Computed values

When Pr2Fe2O3Se2 [I4/mmm] is calculated with v2-sregTM, the total magnetic moment per atom is 1.21 μB per atom.
When Tl2MnF5 [P4/mmm] is calculated with hybrid DFT (HSE06), the total magnetic moment per atom is 0.50 μB per atom.
When Fe2Pd3Pt2Ni [Amm2] is calculated with PBEsol+SOC, the total magnetic moment per atom is 0.95 μB per atom.
We ran DFT (PBEsol) on UFeAs2 [P4/nmm] (+1% uniaxial strain along [100]) and found that its total magnetic moment per atom is 0.09 μB per atom.
When GdPd2In3 [P6/mmm] is calculated with rVV10+U, the total magnetic moment per atom is 1.22 μB per atom.
We ran rVV10 on Ti2Ir2Co2ZnGa [P-4m2] and found that its total magnetic moment per atom is 0.13 μB per atom.
When LaRu2FeO6 [R3] is calculated with HSE12 (remark: doubtful), the total magnetic moment per atom is 0.30 μB per atom.
When Os3Ge [Pm-3m] is calculated with PBEsol+SOC, the total magnetic moment per atom is 0.13 μB per atom.
We ran r2SCAN+rVV10 on Mo2Ta2S3Te5 [P3m1] (on the lattice of Mo2V2S3Te5) and found that its total magnetic moment per atom is 0.13 μB per atom.
We ran DFT-LDA on NbMo2Se4Te2 [P-6m2] and found that its total magnetic moment per atom is 0.00 μB per atom.
We ran DFT (PBEsol) on CeRuAsO [P4/nmm] and found that its total magnetic moment per atom is 0.16 μB per atom.
We ran r2SCAN+rVV10 on VWMoSe6 [P3m1] (on the lattice of NbWMoSe6) and found that its total magnetic moment per atom is 0.11 μB per atom.